MACE-MPA-0 (machine-learned potential) predicts that Sn₂Se₂S (Pm) (remark: doubtful: it includes the strain energy of another functional's geometry) has an enthalpy of mixing ΔH_mix from the R3̄m end members Sn₂Se₃ and Sn₂S₃ of 2.325 meV/atom.